First-principles data

surface-fluorinated rutile-type SnO2(110) with an areal F density of 9.3 nm⁻², ligand transfer F* + BCl3 → Cl* + BFCl2, which hands Cl to a top Sn atom (originally bonded to 5 O and 1 F), 1.29 nm² cell / r²SCAN+rVV10 (remark: sensitive to the slab's thickness) / length of the new Cl-Sn bond in the product 2.31 Å